We ran LDA on Al$_{2}$GaP$_{3}$ (I$\bar{4}$m2) (uniaxial [001] strain of +1.6%) and found that its electron effective mass is 0.33 m_e.
We ran LDA on B$_{3}$N$_{2}$P (I$\bar{4}$m2) (in the unit cell of B$_{3}$N$_{2}$As) and found that its electron effective mass is 0.41 m_e.
When CsAu3Te2 (P-3m1) (on the lattice of CsAu3Se2) is calculated with SCAN, the electron effective mass is 0.24 m_e.
When CdTl$_{2}$Cl$_{4}$ (I4/mmm) (in the unit cell of Cs$_{2}$CdCl$_{4}$) is calculated with vdW-DF2, the electron effective mass is 0.50 m_e.
We ran WC on InRbSe$_{2}$ (R$\bar{3}$m) and found that its electron effective mass is 0.13 m_e.
We ran r2SCAN+rVV10 on ordered Sc$_{0.5}$In$_{0.5}$N (R$\bar{3}$m) and found that its electron effective mass is 0.72 m_e.
When RhLiO$_{2}$ (R$\bar{3}$m) is calculated with PBEsol, the electron effective mass is 0.64 m_e.
When ScInAlN3 (P3m1) is calculated with WC, the electron effective mass is 0.53 m_e.
When ordered AlP$_{0.25}$As$_{0.75}$ (I$\bar{4}$2m) is calculated with PBEsol, the electron effective mass is 0.30 m_e.
When CdBeSSe (P3m1) ((0001) in-plane biaxial strain of -1.5%) is calculated with GLLB-SC, the electron effective mass is 0.20 m_e.
We ran rSCAN on AlIn$_{2}$PSb$_{2}$ (I$\bar{4}$m2) and found that its electron effective mass is 0.06 m_e.
We ran WC on NaNGeO (R3m) and found that its electron effective mass is 0.27 m_e.